Calculated properties

CoS (P4/nmm, no. 129)
functional: DFT-LDA
formation energy from the elements: -0.60 eV per atom
expt.: CoS (α): formation enthalpy = -0.429 eV/atom (298 K)

ordered Mg0.5Zn0.5Pt3O4 (Pm-3, no. 200)
functional: MACE-MPA-0 (machine-learned potential)
formation energy from the elements: -0.76 eV per atom

rutile TaO2 (P42/mnm)
functional: GGA-PBE
formation energy from the elements: -2.56 eV per atom

GaNO4 (P3_121, no. 152)
functional: DFT-LDA
formation energy from the elements: -0.97 eV per atom